DFT results

Q: What does DFT-LDA give for gold at the platinum position in a sheet of PtPdTe<sub>3</sub>S (substitution level 1/4)?
A: The substitution energy E<sub>sub</sub> is 1.16 eV.

Q: What does DFT (PBEsol) give for the (001) surface of MnRhP (space group Pnma) (3.5 Å film)?
A: The density of states N(E) averaged over approximately E<sub>F</sub> ± 0.2 eV is 0.613 states/eV per atom, the spin polarisation in the vicinity of the Fermi level is -9.88 % and the largest single-site spin moment (m<sub>max</sub>) is 3.675 Bohr magnetons.